Calculated properties

HSE06 gives C on O's site next to Y on Hf's site in monoclinic HfO2 [P21/c] (charge +2, spin 1/2, on the O site with 3 Hf at a mean 2.08 Å, about C1 symmetry, nucleus: Hf with 6 O at 2.03 to 2.28 Å and 1 C at 2.52 Å, 2.52 Å from the atom with the most spin) a spin density integrated over the atom's Voronoi cell of 0.051 electrons, a s-orbital spin population in the atom's PAW sphere of 0.002 electrons, an atomic p spin population ρp (PAW sphere) of 0.004 electrons and a d contribution to the site's PAW-sphere spin magnetisation of 0.037 electrons.